Computed values

Within DFT-r2SCAN, a dilute Ga impurity in ordered TiGe0.5Si1.5 (space group C222_1, orthorhombic) (remark: it replaces Ge; with a chemical potential of 0.0 eV for the replaced atom) is found to have a ΔH_sol (elemental solute reference) of 0.11 eV.
Within DFT-r2SCAN, a dilute Al solute in Pd4S (space group P-421c) (remark: it replaces S; with a chemical potential of -1.09 eV for the replaced atom) is found to have a ΔH_sol (elemental solute reference) of -1.73 eV.
A dilute Cu impurity in CaLa2Mg3 (space group P4/mmm, tetragonal) was studied in DFT-r2SCAN (remark: it replaces Mg; with a chemical potential of -0.23 eV for the replaced atom), where its ΔH_sol (elemental solute reference) equals 0.02 eV.
Within DFT-r2SCAN, a dilute Cu impurity in MgNi3B2 (space group P6_422, hexagonal) (remark: it replaces Ni; with a chemical potential of -0.6 eV for the replaced atom) is found to have a ΔH_sol (elemental solute reference) of 0.04 eV.
A dilute Mn solute in ScTi2N3 (space group Immm) was studied in DFT-r2SCAN (remark: it replaces Sc; with a chemical potential of -3.35 eV for the replaced atom), where its ΔH_sol (elemental solute reference) equals 0.01 eV.
A dilute Sb solute in La3Ir3O11 (space group Pn-3) was studied in DFT-r2SCAN (remark: it replaces Ir; with a chemical potential of -0.71 eV for the replaced atom), where its ΔH_sol (elemental solute reference) equals -3.27 eV.
A dilute W solute in Mo2N (space group I41/amd) was studied in DFT-r2SCAN (remark: it replaces Mo; with a chemical potential of 0.0 eV for the replaced atom), where its ΔH_sol (elemental solute reference) equals 0.23 eV.
A dilute Ba impurity in anti-ThCr2Si2-type La2BiO2 was studied in DFT-r2SCAN (remark: it replaces La; with a chemical potential of -3.55 eV for the replaced atom), where its ΔH_sol (elemental solute reference) equals -2.17 eV.
A dilute Cu impurity in bcc wolfram was studied in DFT-r2SCAN (remark: it replaces W), where its ΔH_sol (elemental solute reference) equals 1.58 eV, its solution energy E_sol at solute saturation equals 1.58 eV, its volume change of the host lattice equals -3.0 Å³ per solute atom and its vacancy–solute binding energy at the most strongly binding neighbor site equals 0.27 eV.
A dilute O(C) center in HfAl4C4 (space group P-3m1, trigonal) was studied in DFT-r2SCAN (remark: with a chemical potential of 0.0 eV for the replaced atom), where its ΔH_sol (elemental solute reference) equals -5.88 eV.
Within DFT-r2SCAN, a dilute Sc impurity in Y7Rh3 (space group P6_3mc, hexagonal) (remark: it replaces Y; with a chemical potential of -0.11 eV for the replaced atom) is found to have a ΔH_sol (elemental solute reference) of -0.14 eV.
Within DFT-r2SCAN, a dilute Cu impurity in trititanium aluminide (Ti3Al) (space group Pmmn, orthorhombic) (remark: it replaces Al; with a chemical potential of -1.13 eV for the replaced atom) is found to have a ΔH_sol (elemental solute reference) of 0.17 eV.
A dilute Ge impurity in CaGa4 (space group C2/m, monoclinic) was studied in DFT-r2SCAN (remark: it replaces Ga; with a chemical potential of -0.17 eV for the replaced atom), where its ΔH_sol (elemental solute reference) equals 0.34 eV.
A dilute Fe impurity in chi-WCo3 was studied in DFT-r2SCAN (remark: it replaces Co; with a chemical potential of 0.0 eV for the replaced atom), where its ΔH_sol (elemental solute reference) equals 0.36 eV.
Within DFT-r2SCAN, a dilute Ge impurity in cubic titanium trialuminide (remark: it replaces Al; with a chemical potential of -0.22 eV for the replaced atom) is found to have a ΔH_sol (elemental solute reference) of 0.49 eV.
Within DFT-r2SCAN, a dilute Fe impurity in WCo7 (space group P-6m2, hexagonal) (remark: it replaces W; with a chemical potential of 0.0 eV for the replaced atom) is found to have a ΔH_sol (elemental solute reference) of -0.93 eV.
A dilute Sn impurity in fcc iridium was studied in DFT-r2SCAN (remark: it replaces Ir), where its ΔH_sol (elemental solute reference) equals 0.57 eV, its solution energy E_sol at solute saturation equals 1.07 eV, its volume change of the host lattice equals 4.8 Å³ per solute atom and its vacancy–solute binding energy at the most strongly binding neighbor site equals 0.30 eV.
Within DFT-r2SCAN, a dilute Cu impurity in Mo9Se11 (space group P6_3/m, hexagonal) (remark: it replaces Mo; with a chemical potential of 0.0 eV for the replaced atom) is found to have a ΔH_sol (elemental solute reference) of 1.18 eV.
A dilute P impurity in BaAu3Ge (space group P4/nmm, tetragonal) was studied in DFT-r2SCAN (remark: it replaces Au; with a chemical potential of -0.32 eV for the replaced atom), where its ΔH_sol (elemental solute reference) equals -0.30 eV.
A dilute Si impurity in TiVN2 (space group P4/mmm, tetragonal) was studied in DFT-r2SCAN (remark: it replaces V; with a chemical potential of -1.68 eV for the replaced atom), where its ΔH_sol (elemental solute reference) equals 0.36 eV.
A dilute N solute on Se's site in stannite Cu2HgSnSe4 (space group I-42m) was studied in DFT-r2SCAN (remark: with a chemical potential of -0.53 eV for the replaced atom), where its ΔH_sol (elemental solute reference) equals 1.98 eV.
A dilute P solute in Ti4GeSi7 (space group P-1) was studied in DFT-r2SCAN (remark: it replaces Ge; with a chemical potential of 0.0 eV for the replaced atom), where its ΔH_sol (elemental solute reference) equals -0.37 eV.
Within r2SCAN+rVV10, a dilute Mg solute in Bi3Te2S (space group P-3m1) (remark: it replaces Bi; with a chemical potential of 0.0 eV for the replaced atom) is found to have a ΔH_sol (elemental solute reference) of -1.92 eV.
A dilute Pd impurity in CaCo2Ge2 (space group I4/mmm, tetragonal) was studied in DFT-r2SCAN (remark: it replaces Co; with a chemical potential of -0.16 eV for the replaced atom), where its ΔH_sol (elemental solute reference) equals -0.76 eV.
Within DFT-r2SCAN, a dilute Se impurity in lautite (CuAsS) (remark: it replaces S; with a chemical potential of -0.7 eV for the replaced atom) is found to have a ΔH_sol (elemental solute reference) of -0.47 eV.
Within DFT-r2SCAN, a dilute Ca impurity in filled β-Mn-type Mo3Pd2N (remark: it replaces Mo; with a chemical potential of -0.08 eV for the replaced atom) is found to have a ΔH_sol (elemental solute reference) of 0.64 eV.
Within DFT-r2SCAN, a dilute S impurity in bcc elemental chromium (remark: it replaces Cr) is found to have a ΔH_sol (elemental solute reference) of 1.30 eV, a solution energy E_sol at solute saturation of 3.09 eV, a volume change of the host lattice of -1.4 Å³ per solute atom and an impurity magnetic moment of 0.1 μ_B.
A dilute F(O) center in Ba2Mn3Sb2O2 (space group I4/mmm, tetragonal) was studied in DFT-r2SCAN (remark: with a chemical potential of -3.82 eV for the replaced atom), where its ΔH_sol (elemental solute reference) equals -4.38 eV.
A dilute Ga impurity in MnFeGe (space group P-3m1, trigonal) was studied in DFT-r2SCAN (remark: it replaces Ge; with a chemical potential of -0.2 eV for the replaced atom), where its ΔH_sol (elemental solute reference) equals -0.35 eV.
Within r2SCAN+rVV10, a dilute Cu impurity in 3R-niobium(IV) selenide (remark: it replaces Nb; with a chemical potential of -2.66 eV for the replaced atom) is found to have a ΔH_sol (elemental solute reference) of 1.31 eV.
A dilute Ru solute in rock-salt TaC (space group Fm-3m) was studied in DFT-r2SCAN (remark: it replaces Ta; with a chemical potential of -1.38 eV for the replaced atom), where its ΔH_sol (elemental solute reference) equals 1.89 eV.
A dilute Cu impurity in D03 TaW3 was studied in DFT-r2SCAN (remark: it replaces W; with a chemical potential of -0.03 eV for the replaced atom), where its ΔH_sol (elemental solute reference) equals 1.69 eV.